Computed values

According to r2SCAN meta-GGA, Ca2LuSe3 (space group P-3m1) has a permittivity at 633 nm (ε1) of 0.96 and a permittivity at 633 nm (ε2) of 0.90.

At the HSE06 hybrid DFT level, AgCoRuF6 (space group P-31c) shows a computed least direct gap of 2.71 eV.

At the r2SCAN+rVV10 level, GdPo₂Tl (space group R3̄m) shows an electron mass (in the ab plane) of 0.74 m_e and an electron mass (along c) of 5.7 m_e.

According to r2SCAN meta-GGA, Bi₂F₈Ra (space group C2/m) has a mean electron mass of 1.10 m_e.

At the r2SCAN+rVV10 level, Cl₂GeTe (space group Pnna) shows a volume of 32 Å³/atom.

At the r2SCAN meta-GGA level, AuGa₄Y₂Zn₃ (space group P4̄m2) shows a permittivity at 633 nm (ε1) of -3.1 and a permittivity at 633 nm (ε2) of 23.

At the r2SCAN meta-GGA level, BaMgSn (space group Pnma) shows a field gradient Vzz (Ba) of 6.47 ×10²¹ V/m², a field gradient's asymmetry (Ba) of 0.15, a quadrupole coupling size (Ba) of 36.9 MHz, a highest NQR line (Ba) of 18.5 MHz, a field gradient Vzz (Mg) of 0.37 ×10²¹ V/m² and a field gradient's asymmetry (Mg) of 0.09.

According to r2SCAN+rVV10 shifted to the HSE06 gap, DyH₂I (space group R3̄m) has a refractive index at 589 nm (across c) of 2.66 and a refractive index at 589 nm (along c) of 2.48.

According to r2SCAN+rVV10, BaAg2VSe3S (space group P1) has an elastic constant (C45) of 0.5 GPa, an elastic constant (C46) of -1.5 GPa and an elastic constant (C56) of 2.1 GPa.

According to r2SCAN meta-GGA, Au₄O₃Rb₁₀ (space group I4/mmm) has a mean Bader charge (Rb) of 0.78 e, a mean Bader charge (Au) of -0.83 e and a mean Bader charge (O) of -1.49 e.

At the r2SCAN meta-GGA level, FeIrRuTa (space group Pmmm) shows an electrons per atom (filled shells, Ir 5d) of 8.0 and a band centre from the Fermi level (filled shells, Ir 5d) of -3.50 eV.

According to r2SCAN+rVV10 shifted to the HSE06 gap, Cd(C₂H₆OS)₂(SCN)₂ (space group P1̄) has a refractive index at 589 nm (at 40° from c) of 1.67, a refractive index at 589 nm (at 7° from b) of 1.69 and a refractive index at 589 nm (at 20° from a) of 2.00.